Simulation summary

Crystal & Symmetry & Functional & Nearest-neighbour Cu–Si distance [Å] & Nearest-neighbour Pd–Si distance [Å] & Nearest-neighbour Sr–Pd distance [Å] \\
\hline
tetragonal Sr$_{2}$Pd$_{3}$CuSi$_{4}$ & P$\bar{4}$m2 & r²SCAN & 2.46 & 2.46 & 3.27 \\